Simulation summary

Formula, Space group, Functional, Result
LiNi₇, Fm3̄m, DFT-r2SCAN, density of states within about 0.2 eV of the Fermi level 0.880 states/eV per atom; spin polarisation near the Fermi level -68.98 %; largest spin moment on one atom 0.716 μB
RbBiSeTe, R3m, MACE-MPA-0 (machine-learned potential), bulk modulus 22 GPa
MgSiF6, Fm-3m, DFT-PBEsol, bulk modulus 88 GPa
Y₂SiSe, P4/mmm, DFT-PBEsol, density of states within about 0.2 eV of the Fermi level 0.216 states/eV per atom; mean Fermi velocity 5.555 10⁵ m/s; shear modulus (Hill average) 46.41 GPa; Young's modulus (Hill average) 116.5 GPa; elastic constant C11 129.0 GPa; elastic constant C12 84.44 GPa